crystal & space group & functional & result \\
\hline
BaRhSbO₆ & P312 & r2SCAN & mean on site force constant (Ba) 73 N/m; mean on site force constant (Rh) 609 N/m; mean on site force constant (Sb) 503 N/m; mean on site force constant (O) 207 N/m \\
V₃AlC & Cmcm & r2SCAN & mean phonon frequency (V) 251 cm-1; mean phonon frequency (Al) 322 cm-1; mean phonon frequency (C) 628 cm-1 \\